Pb2HfF8 (lead hafnium fluoride) (Pnma)
functional: HSE06
computed minimum direct band gap: 7.03 eV
density: 7.64 g/cm³
energy above the convex hull of competing phases: 11 meV atom⁻¹

Tl2ScInTe4 (thallium scandium indium telluride) (I-42m)
functional: HSE06
computed minimum direct band gap: 1.40 eV

YbSbO4 (Pnc2)
functional: HSE06
computed minimum direct band gap: 4.22 eV
density: 7.97 g/cm³

Ga11Hg7Ge7P25 (P1)
functional: HSE06
computed minimum direct band gap: 1.28 eV

cubic perovskite SnTiO3
functional: HSE06
computed minimum direct band gap: 2.07 eV

RbLuS2O8 (P-3m1)
functional: HSE06
computed minimum direct band gap: 7.46 eV

BiInO3 (Pna21)
functional: HSE06
computed minimum direct band gap: 4.29 eV

LiRuO3 (R-3)
functional: r2SCAN
computed minimum direct band gap: 1.35 eV